Cs2LiCoC6N6 in Fm-3m, No. 225
functional: rSCAN
volume per atom: 17.8 A^3/atom